DFT results

With DFT (PBEsol), we obtain for Sr2CaPbSe4 [#10] a bulk modulus B0 of 49 GPa.
With EAM (force field), we obtain for AlPtNi12Cu2 [I4/mmm] a bulk modulus B0 of 167 GPa.
With PET-OMat-S (machine-learned potential), we obtain for CoPd8 [#139] a bulk modulus B0 of 158 GPa.
With DFT (PBEsol), we obtain for Hf6InN [#148] a bulk modulus B0 of 131 GPa.
With hybrid DFT (HSE06), we obtain for TiZnIn2 [#123] a bulk modulus B0 of 93 GPa.
With DFT (PBEsol), we obtain for La3CuO6 [#10] a bulk modulus B0 of 130 GPa.
Calculations on ordered Cd0.25Zn0.375Hg0.375S0.75Se0.25 [#1] with Stillinger-Weber (force field) yield a bulk modulus B0 of 68 GPa.
Calculations on PtV2Te6 [#12] with rVV10 yield a bulk modulus B0 of 38 GPa.
With DFT (r2SCAN), we obtain for Ba2AuO2Cl [#166] a bulk modulus B0 of 46 GPa.
With PET-OMat-S (machine-learned potential), we obtain for Ni2Cu7 [#162] a bulk modulus B0 of 157 GPa.
Calculations on La4H11F [#8] with PET-MAD-S 1.6 (machine-learned potential) yield a bulk modulus B0 of 63 GPa.
With DFT (PBEsol), we obtain for K2SrZn2S4 [#12] a bulk modulus B0 of 25 GPa.